DFT results

| compound | space group | system | method | result |
|---|---|---|---|---|
| ordered PtGe0.5Si0.5 | Pmc2_1 | - | PBE | formation energy per atom -0.55 eV per atom |
| YNi2B2C | I4/mmm | (100) surface, 5.3 Å film | PBEsol | D(E) averaged from about 0.2 eV below to about 0.2 eV above EF 0.507 states/eV per atom |
| Co2Ir2C | P4/mmm | - | r2SCAN | D(E) averaged from about 0.4 eV below to about 0.4 eV above EF 0.845 states/eV per atom; spin polarization near EF -53.28 %; maximum site-projected spin moment 1.869 μ_B |
| Al4CuRu | R-3m | (11-20) surface, 4.1 Å film | PBEsol | D(E) averaged from about 0.2 eV below to about 0.2 eV above EF 0.770 states/eV per atom |